Simulation summary

Formula  System  Functional  Remark  Activation barrier (from the start of the path) [eV]
bare Au(111)  etch step ClF3(g) → ClF2 (on 2 Au) + F (on 2 Au) (ClF3 breaking its Cl-F bond), 1.16 nm² cell  r2SCAN+rVV10  not checked against measurements; no saddle was found; the barrier from the intact adsorbed state is unknown  0.00